Relaxed structures from a DFT study of an O vacancy near the interface of ZrO2/SiO2 on Si(001)

They can include metastable forms and reference structures, such as a clean host or a free molecule. Learned potentials proposed many of the starting structures, and made any amorphous part.

A periodic cell (H4O129Si122Zr33), relaxed in r2SCAN:
288
Lattice="10.8885 0 0 0 10.8885 0 1.0815 -0.3679 38.1182" pbc="T T T"
O 2.861 2.682 0.143
Si 4.027 3.823 0.283
O 8.318 8.088 0.27
Si 9.432 9.272 0.35
Si 1.59 1.695 0.418
Si 1.944 7.004 0.353
Si 4.074 9.313 0.393
Si 7.548 1.806 0.541
Si 7.244 6.902 0.55
Si 9.206 3.583 0.616
Si 2.826 0.001 1.606
Si 5.684 2.752 1.632
Si 0.238 8.134 1.575
Si 3.003 5.436 1.703
Si 5.621 8.142 1.727
Si 8.448 0.023 1.755
Si 0.109 2.735 1.861
Si 8.339 5.348 1.871
Si 4.276 1.344 2.964
Si 9.8 6.78 3.044
Si 1.532 9.509 3.022
Si 1.561 4.131 3.081
Si 4.324 6.77 3.124
Si 7.003 9.541 3.054
Si 9.777 1.284 3.216
Si 6.921 4.06 3.179
Si 5.617 0.001 4.399
Si 2.935 2.71 4.378
Si 2.913 8.163 4.404
Si 8.394 8.152 4.387
Si 8.346 2.683 4.474
Si 5.634 5.44 4.538
Si 0.227 5.464 4.47
Si 0.253 10.82 4.51
Si 6.976 1.333 5.805
Si 1.607 1.356 5.803
Si 4.249 4.055 5.817
Si 9.733 4.075 5.803
Si 1.575 6.823 5.811
Si 7.048 6.814 5.816
Si 4.279 9.521 5.787
Si 9.729 9.482 5.816
Si 8.361 -0.023 7.144
Si 2.948 0.001 7.183
Si 0.217 2.712 7.156
Si 5.636 2.71 7.16
Si 2.915 5.449 7.162
Si 8.389 5.437 7.185
Si 0.203 8.142 7.185
Si 5.661 8.173 7.16
Si 9.718 1.346 8.503
Si 1.562 4.099 8.524
Si 6.999 4.066 8.523
Si 4.297 6.792 8.52
Si 1.566 9.514 8.525
Si 7.027 9.527 8.536
Si 4.312 1.365 8.551
Si 9.741 6.794 8.565
Si 5.695 0.014 9.899
Si 11.058 -0.033 9.862
Si 8.351 2.696 9.881
Si 2.956 2.77 9.873
Si 5.652 5.432 9.893
Si 11.097 5.431 9.917
Si 2.951 8.168 9.883
Si 8.369 8.163 9.915
Si 1.56 1.368 11.114
Si 9.685 4.073 11.234
Si 4.351 9.528 11.229
Si 7.03 1.351 11.321
Si 4.321 4.096 11.309
Si 1.586 6.812 11.251
Si 6.991 6.8 11.262
Si 9.709 9.528 11.305
Si 2.967 0.075 12.444
Si 11.063 2.648 12.479
Si 8.34 5.447 12.622
Si 2.969 5.511 12.641
Si 11.116 8.168 12.619
Si 8.336 -0.042 12.735
Si 5.686 2.724 12.699
Si 5.682 8.178 12.663
Si 1.536 4.037 13.753
Si 1.669 9.603 13.8
Si 4.285 1.306 13.968
Si 9.785 1.321 13.983
Si 9.738 6.808 13.971
Si 7.016 4.111 14.09
Si 4.255 6.923 14.084
Si 7.006 9.477 14.189
Si 2.638 2.519 15.111
Si 10.945 5.179 15.115
Si 0.566 0.189 15.218
Si 8.735 2.962 15.26
Si 3.286 8.777 15.274
Si 5.103 10.399 15.281
Si 5.853 5.778 15.351
Si 8.251 7.848 15.497
O 1.578 1.397 15.657
O 9.855 4.083 15.735
O 7.072 6.765 15.813
H 0.853 5.812 16.19
O 3.079 3.329 16.451
O 8.208 2.196 16.611
O 11.219 10.27 16.631
H 5.382 -0.054 16.68
O 5.087 5.457 16.756
O 2.511 8.676 16.752
O 8.929 8.123 16.979
Si 1.307 9.389 17.602
O 6.519 3.65 17.896
Si 2.615 3.399 18
O 10.05 5.95 18.022
Si 7.876 2.785 18.082
O 1.093 4.004 18.115
Si 5.322 4.706 18.157
Si 9.8 7.541 18.23
O 11.241 8.274 18.284
O 2.699 1.923 18.632
O 9.252 3.521 18.575
O 3.85 4.231 18.678
Si 10.534 4.541 18.681
O 1.987 10.286 18.769
O 7.41 1.644 19.106
O 5.939 5.644 19.326
Si 2.092 0.791 19.597
O 9.01 7.787 19.657
O 0.59 1.314 19.956
O 6.633 10.19 20.054
O 10.777 4.817 20.251
Si 7.532 0.64 20.352
O 9.13 0.325 20.463
Si 6.38 5.288 20.844
O 2.956 0.626 20.952
Si 10.391 1.085 21.103
O 7.837 4.657 21.127
Si 9.213 8.073 21.246
Zr 5.97 8.916 21.392
O 5.299 4.239 21.484
O 6.349 6.761 21.544
O 10.394 9.04 21.579
O 3.258 5.832 21.717
O 7.118 1.243 21.783
O 10.015 2.475 21.924
Zr 9.749 4.545 21.853
O 4.12 8.32 21.963
O 9.358 6.679 22.123
O 7.872 8.663 22.068
O 2.89 3.202 22.229
Si 3.908 4.443 22.248
O 1.54 7.751 22.22
O 11.029 0.349 22.403
Si 3.009 7.248 22.445
O 5.296 10.42 22.682
Zr 3.236 1.108 22.872
O 11.306 4.827 23.229
Zr 0.678 9.295 23.179
Zr 7.59 6.713 23.367
O 2.567 10.037 23.431
Zr 6.563 0.928 23.687
O 4.943 2.073 23.741
O 1.628 1.859 23.826
O 3.856 4.696 23.896
O 6.464 5.103 23.877
Zr 10.44 1.637 24.013
O 8.858 4.924 23.996
O 8.398 2.098 24.111
O 3.32 7.266 24.12
O 5.877 7.697 24.102
Zr 4.425 9.276 24.244
Zr 1.899 3.864 24.256
O 11.446 7.872 24.74
O 10.604 -0.181 24.82
Zr 10.413 6.052 24.84
O 8.717 7.491 24.861
O 6.262 10.169 24.999
Zr 7.515 3.707 25.086
Zr 5.013 6.015 25.061
O 3.783 0.404 25.253
O 11.012 3.135 25.369
O 1.387 5.518 25.572
O 6.608 1.704 25.753
O 2.755 3.071 26.015
O 5.615 4.102 25.968
Zr 4.617 2.271 26.138
Zr 2.108 7.36 26.092
O 3.704 8.772 26.138
O 6.695 6.273 26.409
O 8.619 9.778 26.606
O 9.773 6.033 26.717
O 3.751 6.072 26.653
Zr 6.811 -0.245 26.907
Zr 8.283 7.606 26.881
Zr 10.498 10.507 26.871
O 1.482 0.84 26.975
O 1.224 9.166 26.965
Zr 3.02 10.469 27.029
O 8.012 3.75 27.052
O 9.939 1.564 27.201
Zr 0.984 2.791 27.272
O 4.832 0.645 27.565
O 6.523 8.787 27.748
Zr 6.424 4.885 27.94
O 5.046 3.203 28.202
O 1.777 6.914 28.19
O 9.893 7.983 28.178
O 7.436 1.028 28.447
O 10.428 4.011 28.388
Zr 8.901 2.636 28.513
O 2.331 3.842 28.46
O 7.953 6.151 28.644
Zr 3.237 5.616 28.673
Zr 9.89 5.963 28.99
O 5.202 6.269 28.959
O 2.79 9.644 28.959
O 10.576 10.424 28.994
Zr 11.667 8.588 29.101
Zr 5.66 1.652 29.405
O 0.976 1.916 29.447
O 7.238 3.375 29.606
Zr 5.787 8.236 29.595
O 3.719 1.386 30.03
O 5.447 10.355 29.954
O 10.953 7.135 30.334
Zr 2.458 2.973 30.38
O 3.184 5.021 30.563
Zr 11.002 0.533 30.71
O 7.349 8.034 30.659
Zr 3.547 10.227 30.701
O 9.674 2.392 30.762
O 9.359 4.828 30.87
O 1.043 9.539 30.947
O 4.248 8.276 30.971
O 5.687 2.528 31.416
O 1.007 3.98 31.528
Zr 7.651 3.344 31.628
Si 10.339 3.743 31.552
O 1.853 1.012 31.827
Si 7.662 8.282 32.234
O 9.816 -0.076 32.266
O 3.355 3.218 32.356
O 6.982 4.994 32.364
Zr 11.071 8.263 32.361
O 9.124 7.727 32.532
O 7.418 9.851 32.522
O 7.769 1.599 32.573
O 1.747 7.117 32.572
Si 4.716 2.476 32.73
Zr 2.718 5.246 32.729
O 2.907 9.777 32.744
Si 8.375 0.175 33.004
O 4.229 0.948 33.036
Si 2.663 0.422 33.15
O 9.845 3.503 33.108
O 6.441 7.543 33.065
Zr 3.822 7.759 33.132
O 4.723 5.783 33.437
Si 6.328 5.943 33.48
O 5.439 3.164 34.014
O 11.013 8.921 34.237
O 1.911 0.713 34.514
O 8.334 0.138 34.636
O 2.076 5.158 34.615
Si 10.026 3.45 34.774
O 7.191 5.772 34.831
O 3.197 7.538 35.015
O 11.487 2.813 35.218
O 8.752 2.602 35.304
O 9.719 4.953 35.286
O 3.487 2.474 35.501
O 9.147 7.514 35.512
Si 1.941 1.91 35.615
Si 5.117 2.72 35.569
Si 2.207 6.408 35.634
Si 10.62 8.236 35.632
Si 7.873 1.283 35.685
O 6.244 1.53 35.733
Si 8.544 6.022 35.695
O 11.646 7.043 35.978
O 5.422 3.76 36.79
O 10.707 9.297 36.884
O 1.847 1.251 37.094
O 2.686 5.839 37.093
O 8.303 0.831 37.165
O 8.034 5.822 37.224
H 5.805 9.528 37.306
H 10.734 3.667 37.396
O 4.078 7.807 38.023

A periodic cell (H4O129Si122Zr33), relaxed in r2SCAN:
288
Lattice="10.8885 0 0 0 10.8885 0 1.0815 -0.3679 38.1182" pbc="T T T"
O 2.863 2.736 0.149
O 8.309 8.125 0.216
Si 4.038 3.865 0.295
Si 9.445 9.29 0.279
Si 1.596 1.745 0.425
Si 1.997 7.042 0.374
Si 4.096 9.381 0.424
Si 7.194 6.983 0.524
Si 7.525 1.826 0.584
Si 9.194 3.599 0.625
Si 0.24 8.158 1.541
Si 2.825 0.055 1.619
Si 8.477 0.037 1.734
Si 5.678 2.793 1.665
Si 3.028 5.47 1.729
Si 8.311 5.398 1.818
Si 5.626 8.206 1.765
Si 0.109 2.773 1.87
Si 4.273 1.384 2.984
Si 9.788 6.81 3.011
Si 1.528 9.537 3.008
Si 1.565 4.166 3.087
Si 4.337 6.81 3.146
Si 7.029 9.586 3.066
Si 9.787 1.304 3.212
Si 6.929 4.113 3.177
Si 5.627 0.038 4.403
Si 2.932 2.744 4.391
Si 2.909 8.197 4.403
Si 8.404 8.178 4.386
Si 8.351 2.715 4.46
Si 0.216 5.501 4.455
Si 0.258 10.842 4.509
Si 5.644 5.475 4.552
Si 1.609 1.378 5.806
Si 6.982 1.371 5.803
Si 4.253 4.087 5.822
Si 9.735 4.101 5.794
Si 7.058 6.845 5.822
Si 1.568 6.853 5.804
Si 9.735 9.507 5.816
Si 4.283 9.55 5.783
Si 8.362 0.004 7.137
Si 2.951 0.025 7.182
Si 0.216 2.735 7.152
Si 5.638 2.737 7.162
Si 2.91 5.478 7.156
Si 8.393 5.458 7.184
Si 0.205 8.166 7.186
Si 5.662 8.198 7.158
Si 4.315 1.385 8.549
Si 9.718 1.368 8.5
Si 1.562 4.121 8.516
Si 7.001 4.09 8.523
Si 4.295 6.815 8.516
Si 1.57 9.536 8.524
Si 7.028 9.553 8.529
Si 9.744 6.814 8.563
Si 5.694 0.031 9.897
Si 11.057 -0.014 9.857
Si 8.349 2.714 9.88
Si 2.955 2.79 9.865
Si 11.098 5.448 9.913
Si 5.649 5.452 9.889
Si 2.951 8.185 9.883
Si 8.367 8.183 9.907
Si 1.562 1.387 11.105
Si 9.685 4.089 11.229
Si 1.586 6.825 11.248
Si 4.354 9.54 11.228
Si 7.028 1.365 11.317
Si 4.318 4.11 11.303
Si 6.99 6.82 11.256
Si 9.706 9.543 11.297
Si 2.967 0.091 12.434
Si 11.062 2.662 12.47
Si 2.965 5.519 12.638
Si 8.339 5.464 12.613
Si 11.11 8.179 12.611
Si 8.33 -0.032 12.73
Si 5.679 2.734 12.692
Si 5.681 8.186 12.665
Si 1.531 4.045 13.751
Si 1.669 9.612 13.78
Si 4.28 1.316 13.966
Si 9.785 1.33 13.967
Si 9.734 6.82 13.969
Si 7.014 4.123 14.072
Si 4.255 6.921 14.084
Si 7.002 9.487 14.191
Si 2.627 2.521 15.107
Si 10.94 5.189 15.112
Si 0.559 0.188 15.201
Si 8.73 2.971 15.237
Si 3.278 8.775 15.255
Si 5.093 10.404 15.277
Si 5.85 5.769 15.355
Si 8.242 7.852 15.499
O 1.569 1.394 15.65
O 9.846 4.09 15.721
O 7.06 6.771 15.805
H 0.842 5.819 16.193
O 3.063 3.331 16.448
O 8.185 2.197 16.571
O 11.199 10.249 16.599
H 5.366 -0.051 16.678
O 2.486 8.647 16.72
O 5.112 5.419 16.767
O 8.911 8.11 16.986
Si 1.285 9.363 17.57
O 6.486 3.573 17.939
Si 2.593 3.39 17.996
O 10.03 5.929 18.026
Si 7.869 2.738 18.065
O 1.072 3.995 18.108
Si 5.315 4.663 18.173
Si 9.784 7.519 18.233
O 11.225 8.254 18.265
O 2.665 1.907 18.612
O 9.236 3.49 18.551
O 3.83 4.213 18.68
Si 10.51 4.516 18.683
O 1.975 10.264 18.723
O 7.462 1.536 19.04
O 5.936 5.593 19.346
Si 2.068 0.759 19.563
O 9.002 7.762 19.663
O 0.568 1.258 19.951
O 6.644 10.118 20.043
Si 7.534 0.576 20.324
O 10.749 4.771 20.254
O 9.124 0.26 20.512
O 2.95 0.573 20.902
Si 6.389 5.215 20.858
Si 10.395 1.03 21.124
O 7.842 4.57 21.118
Si 9.207 8.022 21.258
Zr 5.974 8.831 21.374
O 5.31 4.163 21.498
O 6.371 6.681 21.569
O 10.401 8.97 21.596
O 7.077 1.235 21.72
O 3.274 5.758 21.743
O 10.038 2.421 21.943
Zr 9.741 4.482 21.872
O 4.125 8.241 21.963
O 9.341 6.62 22.121
O 7.869 8.615 22.08
O 2.88 3.141 22.212
Si 3.918 4.364 22.261
O 1.537 7.655 22.255
O 11.05 0.286 22.412
Si 3.016 7.174 22.467
O 5.332 10.329 22.653
Zr 3.183 1.025 22.824
O 11.321 4.819 23.215
Zr 0.682 9.219 23.198
Zr 7.6 6.655 23.399
O 2.572 9.957 23.373
Zr 6.594 0.867 23.625
O 4.907 1.974 23.697
O 1.631 1.805 23.827
O 3.875 4.591 23.917
O 6.484 5.029 23.918
O 8.876 4.88 24.004
Zr 10.444 1.539 24.051
O 8.425 2.004 24.09
O 3.347 7.197 24.136
O 5.892 7.637 24.119
Zr 1.874 3.826 24.235
Zr 4.432 9.208 24.233
Zr 10.438 6.02 24.839
O 11.474 7.832 24.786
O 10.644 10.604 24.842
O 8.741 7.464 24.874
O 6.256 10.146 24.974
Zr 7.535 3.63 25.135
Zr 5.043 5.943 25.084
O 3.735 0.312 25.188
O 11.002 3.094 25.34
O 1.395 5.466 25.578
O 6.605 1.676 25.658
Zr 4.558 2.207 25.859
O 2.728 3.03 26.006
O 5.61 4.021 26.038
Zr 2.15 7.305 26.143
O 3.735 8.748 26.151
O 6.716 6.276 26.439
O 3.776 6.013 26.638
O 8.606 9.76 26.644
O 9.786 5.996 26.718
Zr 6.803 -0.232 26.874
Zr 8.311 7.585 26.896
Zr 10.526 10.412 26.917
O 1.486 0.787 27.006
O 8.015 3.747 27.044
O 1.298 9.121 27.019
Zr 3.046 10.46 27.039
O 9.938 1.463 27.14
Zr 0.946 2.738 27.247
O 4.737 0.859 27.485
O 6.479 8.829 27.714
Zr 6.52 4.906 28.02
O 1.907 6.858 28.208
O 9.99 7.944 28.166
O 7.285 1.124 28.336
O 10.408 3.919 28.327
O 2.252 3.75 28.478
Zr 8.909 2.474 28.558
O 4.934 3.635 28.561
Zr 3.374 5.45 28.639
O 8.025 6.2 28.686
Zr 9.958 5.851 28.919
O 5.224 6.377 28.997
O 2.805 9.682 29.033
O 10.627 10.339 29.029
Zr 0.848 8.512 29.143
Zr 5.628 1.874 29.386
O 0.863 1.88 29.55
O 7.334 3.482 29.576
Zr 5.774 8.312 29.56
O 5.421 10.492 29.864
O 3.722 1.519 30.045
O 11.075 6.932 30.292
Zr 2.308 2.961 30.399
O 9.245 1.844 30.464
O 2.958 5.092 30.545
O 7.379 8.208 30.584
Zr 3.608 10.368 30.697
Zr 10.876 0.471 30.778
O 9.587 4.698 30.903
O 4.399 8.457 31.091
O 0.914 9.343 31.075
O 5.888 2.476 31.434
Zr 8.01 3.291 31.6
O 1.943 0.893 31.799
O 1.065 3.838 31.893
Si 10.628 4.815 32.195
Si 7.685 8.407 32.158
O 3.533 3.323 32.255
O 7.057 4.962 32.257
Zr 11.138 7.823 32.316
O 9.137 7.817 32.43
O 9.884 0.06 32.494
O 2.344 7.161 32.46
O 7.456 9.96 32.528
Si 4.872 2.552 32.698
Zr 2.626 5.138 32.659
O 7.868 1.737 32.837
O 3.146 9.835 32.903
O 6.471 7.597 32.975
Si 8.413 0.253 33.132
O 4.278 1.075 33.074
Si 2.736 0.49 33.183
O 4.711 5.922 33.198
Zr 4.009 7.969 33.17
O 9.794 3.742 33.253
Si 6.369 5.943 33.304
O 5.451 3.293 34.034
O 11.186 8.635 34.139
O 1.923 0.807 34.505
O 2.238 5.24 34.596
O 7.173 5.823 34.717
O 8.258 0.082 34.753
Si 9.986 3.495 34.895
O 3.321 7.605 35.012
O 11.498 2.907 35.267
O 8.787 2.55 35.404
O 3.479 2.573 35.512
O 9.638 4.946 35.522
O 9.198 7.491 35.459
Si 1.945 1.986 35.632
Si 5.114 2.803 35.569
Si 10.698 8.148 35.59
Si 7.825 1.28 35.747
O 6.204 1.582 35.73
Si 8.459 6.066 35.693
Si 2.339 6.459 35.659
O 11.751 7.004 36.045
O 5.436 3.819 36.807
O 10.749 9.269 36.797
O 1.864 1.288 37.094
O 2.846 5.869 37.088
O 8.19 0.83 37.244
O 7.831 6.002 37.19
H 5.833 9.584 37.334
H 10.76 3.647 37.413
O 4.103 7.873 38.053

A periodic cell (H4O129Si122Zr33, charge +1, net moment 1 μB), relaxed in r2SCAN:
288
Lattice="10.8885 0 0 0 10.8885 0 1.0815 -0.3679 38.1182" pbc="T T T"
O 2.86 2.744 0.174
O 8.31 8.13 0.239
Si 4.039 3.87 0.281
Si 9.446 9.293 0.265
Si 1.592 1.749 0.415
Si 1.999 7.042 0.356
Si 4.1 9.387 0.411
Si 7.195 6.982 0.513
Si 7.527 1.829 0.568
Si 9.199 3.605 0.612
Si 0.243 8.16 1.541
Si 2.828 0.059 1.617
Si 8.478 0.042 1.733
Si 5.681 2.796 1.664
Si 3.029 5.474 1.729
Si 8.315 5.398 1.818
Si 5.627 8.21 1.762
Si 0.106 2.777 1.871
Si 4.274 1.388 2.976
Si 9.79 6.813 3.003
Si 1.529 9.541 3
Si 1.566 4.169 3.078
Si 4.337 6.816 3.138
Si 7.032 9.589 3.057
Si 9.784 1.309 3.208
Si 6.929 4.116 3.172
Si 5.629 0.043 4.403
Si 2.934 2.747 4.393
Si 2.909 8.204 4.405
Si 8.405 8.181 4.387
Si 0.258 -0.043 4.508
Si 8.35 2.72 4.465
Si 0.216 5.502 4.456
Si 5.643 5.478 4.551
Si 1.607 1.381 5.802
Si 6.982 1.374 5.801
Si 4.253 4.09 5.819
Si 9.736 4.105 5.792
Si 7.057 6.847 5.817
Si 1.569 6.855 5.799
Si 9.737 9.509 5.812
Si 4.285 9.556 5.778
Si 8.363 0.006 7.141
Si 2.951 0.028 7.186
Si 0.216 2.738 7.157
Si 5.638 2.74 7.167
Si 2.911 5.48 7.161
Si 8.392 5.461 7.188
Si 0.205 8.169 7.19
Si 5.662 8.202 7.162
Si 4.314 1.388 8.549
Si 9.717 1.371 8.5
Si 1.562 4.123 8.517
Si 7.001 4.093 8.524
Si 4.296 6.818 8.515
Si 1.571 9.538 8.523
Si 7.027 9.554 8.529
Si 9.743 6.818 8.562
Si 5.693 0.033 9.903
Si 11.056 -0.012 9.864
Si 8.348 2.716 9.889
Si 2.954 2.793 9.873
Si 5.649 5.455 9.897
Si 11.097 5.451 9.918
Si 2.951 8.188 9.89
Si 8.366 8.184 9.914
Si 1.562 1.387 11.107
Si 9.685 4.093 11.231
Si 1.585 6.828 11.249
Si 4.356 9.54 11.229
Si 7.026 1.366 11.321
Si 4.318 4.112 11.307
Si 6.99 6.822 11.26
Si 9.705 9.545 11.3
Si 2.967 0.092 12.445
Si 11.062 2.663 12.481
Si 2.963 5.522 12.645
Si 8.338 5.464 12.627
Si 11.108 8.179 12.619
Si 8.328 -0.032 12.738
Si 5.678 2.736 12.703
Si 5.681 8.188 12.677
Si 1.53 4.051 13.754
Si 1.669 9.61 13.782
Si 4.279 1.317 13.973
Si 9.784 1.329 13.968
Si 9.734 6.822 13.974
Si 7.012 4.123 14.079
Si 4.251 6.925 14.086
Si 7.001 9.489 14.199
Si 2.624 2.527 15.119
Si 10.942 5.192 15.127
Si 0.557 0.185 15.213
Si 8.729 2.966 15.253
Si 3.275 8.777 15.269
Si 5.095 10.41 15.291
Si 5.844 5.771 15.37
Si 8.245 7.853 15.514
O 1.564 1.396 15.642
O 9.847 4.088 15.713
O 7.06 6.772 15.795
H 0.848 5.822 16.202
O 3.057 3.337 16.452
O 8.186 2.188 16.576
O 11.199 10.242 16.6
H 5.374 -0.044 16.688
O 2.481 8.644 16.722
O 5.1 5.431 16.773
O 8.912 8.11 16.991
Si 1.283 9.361 17.585
O 6.487 3.583 17.907
Si 2.588 3.39 18.008
O 10.028 5.925 18.015
Si 7.862 2.74 18.073
O 1.068 3.996 18.104
Si 5.315 4.665 18.179
Si 9.781 7.513 18.246
O 11.223 8.249 18.267
O 9.233 3.492 18.542
O 2.662 1.903 18.606
O 3.83 4.212 18.68
Si 10.507 4.517 18.692
O 1.977 10.267 18.722
O 7.437 1.548 19.046
O 5.943 5.59 19.345
Si 2.07 0.76 19.572
O 8.995 7.755 19.664
O 0.569 1.258 19.951
O 6.641 10.118 20.038
Si 7.528 0.575 20.326
O 10.747 4.778 20.255
O 9.122 0.269 20.488
O 2.956 0.572 20.903
Si 6.394 5.217 20.863
Si 10.389 1.031 21.121
O 7.846 4.567 21.11
Si 9.206 8.023 21.261
Zr 5.973 8.836 21.38
O 5.312 4.165 21.495
O 6.377 6.685 21.567
O 10.407 8.969 21.579
O 7.082 1.229 21.724
O 3.275 5.756 21.739
O 10.035 2.424 21.936
Zr 9.739 4.482 21.881
O 4.125 8.239 21.954
O 9.339 6.622 22.121
O 7.872 8.622 22.081
O 2.885 3.138 22.21
O 1.538 7.654 22.249
Si 3.919 4.364 22.26
O 11.034 0.283 22.41
Si 3.016 7.173 22.462
O 5.326 10.334 22.655
Zr 3.189 1.024 22.831
O 11.323 4.82 23.212
Zr 0.681 9.216 23.192
Zr 7.601 6.661 23.403
O 2.569 9.956 23.369
Zr 6.594 0.865 23.632
O 4.911 1.977 23.701
O 1.628 1.803 23.82
O 3.876 4.592 23.915
O 6.486 5.032 23.914
O 8.878 4.88 24
Zr 10.443 1.535 24.051
O 8.424 2.005 24.089
O 3.348 7.198 24.131
O 5.891 7.641 24.114
Zr 1.875 3.824 24.232
Zr 4.428 9.209 24.233
Zr 10.44 6.018 24.839
O 11.475 7.83 24.78
O 10.646 10.601 24.84
O 8.745 7.465 24.875
O 6.254 10.145 24.975
Zr 7.535 3.63 25.133
Zr 5.043 5.944 25.081
O 3.732 0.312 25.183
O 11.002 3.095 25.336
O 1.396 5.464 25.577
O 6.607 1.674 25.661
Zr 4.559 2.209 25.863
O 2.728 3.028 26.002
O 5.61 4.021 26.034
Zr 2.15 7.304 26.139
O 3.735 8.747 26.149
O 6.717 6.274 26.435
O 3.777 6.012 26.637
O 8.605 9.758 26.643
O 9.785 5.992 26.717
Zr 6.802 -0.236 26.874
Zr 8.31 7.584 26.896
Zr 10.525 10.411 26.913
O 1.484 0.787 27.006
O 8.014 3.744 27.043
O 1.296 9.118 27.016
Zr 3.044 10.459 27.036
O 9.937 1.462 27.135
Zr 0.944 2.737 27.241
O 4.735 0.855 27.485
O 6.482 8.821 27.713
Zr 6.519 4.903 28.015
O 1.904 6.853 28.205
O 9.989 7.939 28.166
O 7.285 1.118 28.337
O 10.406 3.915 28.327
O 2.251 3.746 28.477
Zr 8.907 2.47 28.554
O 4.933 3.626 28.553
Zr 3.371 5.447 28.633
O 8.023 6.196 28.685
Zr 9.956 5.847 28.914
O 5.222 6.37 28.997
O 2.803 9.677 29.027
O 10.626 10.336 29.027
Zr 0.847 8.509 29.137
Zr 5.627 1.87 29.381
O 0.861 1.876 29.553
O 7.331 3.477 29.575
Zr 5.777 8.305 29.556
O 5.418 10.481 29.858
O 3.722 1.514 30.048
O 11.072 6.929 30.292
Zr 2.308 2.955 30.395
O 9.241 1.839 30.465
O 2.957 5.089 30.544
O 7.382 8.206 30.584
Zr 3.605 10.361 30.69
Zr 10.874 0.467 30.774
O 9.585 4.691 30.904
O 4.399 8.449 31.092
O 0.918 9.339 31.072
O 5.891 2.467 31.433
Zr 8.009 3.284 31.593
O 1.944 0.889 31.801
O 1.066 3.835 31.894
Si 10.628 4.812 32.191
Si 7.684 8.406 32.157
O 3.534 3.32 32.255
O 7.059 4.956 32.26
Zr 11.136 7.818 32.303
O 9.136 7.818 32.439
O 9.885 0.053 32.495
O 2.343 7.158 32.46
O 7.452 9.959 32.53
Zr 2.626 5.136 32.649
Si 4.872 2.548 32.693
O 7.871 1.738 32.849
O 3.152 9.832 32.906
O 6.471 7.593 32.975
Si 8.414 0.25 33.127
O 4.279 1.076 33.089
Si 2.739 0.486 33.181
O 4.711 5.918 33.199
Zr 4.012 7.967 33.158
O 9.798 3.74 33.257
Si 6.369 5.94 33.299
O 5.452 3.293 34.031
O 11.195 8.628 34.136
O 1.926 0.803 34.508
O 2.232 5.235 34.595
O 7.173 5.822 34.718
O 8.263 0.077 34.754
Si 9.988 3.494 34.89
O 3.326 7.603 35.015
O 11.498 2.905 35.278
O 8.794 2.548 35.42
O 3.482 2.571 35.528
O 9.64 4.942 35.53
O 9.203 7.489 35.472
Si 1.946 1.985 35.623
Si 5.115 2.801 35.558
Si 2.341 6.458 35.645
Si 10.705 8.142 35.58
Si 7.827 1.279 35.736
O 6.206 1.585 35.738
Si 8.462 6.063 35.683
O 11.758 7.008 36.06
O 5.436 3.818 36.804
O 10.747 9.268 36.793
O 1.863 1.29 37.095
O 2.85 5.865 37.083
O 8.184 0.824 37.243
O 7.834 6 37.189
H 5.837 9.59 37.324
H 10.782 3.668 37.413
O 4.105 7.876 38.059
